Simulation summary

the aqueous [Ge(C6H5O)(OH)3(H2O)] complex (trigonal bipyramidal, singlet, ligand bound by 1 phenolic O; ligand, in any protonation state: phenolate) was studied in B3LYP-D4/C-PCM with no outer waters, where its computed Ge–O(phenol) bond length equals 1.835 Å, its shortest Ge–O(hydroxo) bond distance equals 1.783 Å, its longest Ge–O(hydroxo) distance equals 1.788 Å and its germanium–water bond length equals 2.250 Å.